Crystal; Space group; System; Functional; E_strained − E_unstrained [meV atom⁻¹]; τ_shear [GPa]
TaNbO5; Cm; +2.25% shear strain between [100] and [010]; PBEsol; 0.416; 0.425